First-principles data

DFT-r2SCAN run on As2Na2Si in #72 finished: mean Bader charge (Na) = 0.84 e, mean Bader charge (Si) = 1.16 e, mean Bader charge (As) = -1.42 e
DFT-r2SCAN run on CrV4 in #166 finished: mean Bader charge (V) = 0.19 e, mean Bader charge (Cr) = -0.75 e
DFT-r2SCAN run on HgO6PbTi2 in #15 finished: mean Bader charge (Pb) = 1.48 e, mean Bader charge (Hg) = 1.03 e, mean Bader charge (Ti) = 2.26 e, mean Bader charge (O) = -1.17 e
DFT-r2SCAN run on BaNi4Sb12 in #204 finished: mean Bader charge (Ba) = 1.25 e, mean Bader charge (Ni) = -0.23 e, mean Bader charge (Sb) = -0.03 e
r2SCAN+rVV10 run on H4O4P2Sr in #15 finished: mean Bader charge (Sr) = 1.70 e, mean Bader charge (H) = -0.59 e, mean Bader charge (P) = 3.44 e, mean Bader charge (O) = -1.56 e
DFT-r2SCAN run on GaO8Sb2Tl in #65 finished: mean Bader charge (Tl) = 1.76 e, mean Bader charge (Ga) = 2.07 e, mean Bader charge (Sb) = 3.06 e, mean Bader charge (O) = -1.24 e
DFT-r2SCAN run on Ni4Pt3 in #71 finished: mean Bader charge (Ni) = 0.36 e, mean Bader charge (Pt) = -0.47 e
DFT-r2SCAN run on AlAmO6Te in #163 finished: mean Bader charge (Al) = 2.59 e, mean Bader charge (Am) = 2.26 e, mean Bader charge (Te) = 3.44 e, mean Bader charge (O) = -1.38 e